Computed values

Formula & Symmetry & Case & Functional & Remark & Result \\
\hline
W$_{2}$MoS$_{6}$ & Cm & +1.2% biaxial strain parallel to (001) & GFN1-xTB (tight binding) & - & theoretical electronic band gap 1.49 eV \\
Fe$_{2}$Ni & Cmme & - & EAM (force field) & - & volume per atom 11.6 Å3/atom \\
SrAgOF & P4/nmm & under 8 GPa & HSE06@PBE & - & theoretical electronic band gap 1.77 eV \\
WSeO$_{6}$ & P4/mmm & - & DFT (PBE) & - & density 5.504 g/cm3; mean distance to the closest neighbouring atom 1.882 Å; lattice parameter along the a axis 3.796 Å; c 7.512 Å; average distance from the Se site to its 6 nearest neighbors 1.883 Å \\
PZT 50/50 (Pb$_{2}$ZrTiO$_{6}$) & P4mm & -1.2% biaxial strain parallel to (110) & DFT (PBEsol) & - & lattice parameter along the a axis 3.986 Å; c 8.326 Å; density 8.156 g/cm3; mean distance to the closest neighbouring atom 2.066 Å; minimum first-shell distance around Zr 1.976 Å; maximum first-shell bond length around zirconium 2.043 Å \\
TiNb$_{7}$N$_{8}$ & P2/m & - & DFT-LDA & - & D(E) averaged from about 0.4 eV below to about 0.4 eV above E$_{F}$ 0.409 states/eV per atom \\
cubic antiperovskite Ca$_{3}$NBi & - & - & DFT (r2SCAN) & without LO-TO splitting & ω$_{max}$(Γ) 311 cm⁻¹ \\
AgBP$_{2}$S$_{6}$ & - & 2D form & r²SCAN+rVV10 & - & ionisation energy 5.91 eV \\
In$_{2}$Al$_{2}$P$_{3}$Sb & Cmm2 & Cmm2-ordered & PET-MAD-S 1.6+D3(BJ) (machine-learned potential) & - & volume per atom 24.7 Å3/atom \\
thallous oxide (Tl$_{2}$O) & - & 2D form & HSE06@PBE & - & theoretical electronic band gap 1.47 eV \\
RuTiCN & P6$_{3}$mc & - & vdW-DF-cx & - & D(E) averaged from about 0.2 eV below to about 0.2 eV above E$_{F}$ 0.439 states/eV per atom \\
Cd$_{2}$AsI & P-6m2 & under 0.5 GPa & DFT (r2SCAN) & - & volume per atom 27.1 Å3/atom \\
Zn6S2Se3Te & Cm & -3.6% uniaxial strain along [010] & DFT (PBEsol) & - & volume per atom 21.8 Å3/atom \\
ordered Hf$_{0.25}$Zr$_{0.75}$O$_{2}$ & P-4m2 & -3% [001] uniaxial strain, lateral dimensions fixed & PET-MAD-S 1.6 (machine-learned potential) & - & energy difference ΔE with respect to the unstrained lattice 10.28 meV/atom; axial stress under uniaxial loading (tensile positive) -10.25 GPa \\
TiNb$_{3}$Al$_{2}$C$_{2}$ & P-3m1 & (0001) in-plane biaxial strain of +2%, no out-of-plane cell relaxation & DFT (PBE) & - & mean distance to the closest neighbouring atom 2.364 Å; minimum first-shell distance around Ti 2.144 Å; maximum first-shell bond length around titanium 2.144 Å \\
lead titanium oxide (PbTiO$_{3}$) & P4mm & - & DFT-LDA & - & m$_{h}$* (harmonic average over directions) 0.439 m_0 \\